First-principles data

With PBEsol, we obtain for Ca4SeTe3 [Cmmm] (uniaxially strained by +3% along [010]) a ΔE vs. the undeformed cell of 6.924 meV per atom and a uniaxial normal stress (compression negative) of 2.353 GPa.
Calculations on As2OSeS [P1] (-2.4% (010) biaxial strain, out-of-plane dimension fixed) with r2SCAN+D3(BJ) yield a ΔE vs. the undeformed cell of 4.251 meV per atom and an average in-plane stress (tensile positive) of -1.410 GPa.